We ran r²SCAN on Cu2HgIn2Se5 [Cm] and found that its mass density is 6.196 g/cc, its mean nearest-neighbour (NN) spacing is 2.475 Å, its lattice parameter a is 21.67 Å, its unit cell dimension b is 4.162 Å, its unit cell dimension c is 5.873 Å and its lattice angle β of the conventional cell is 105.6 degrees.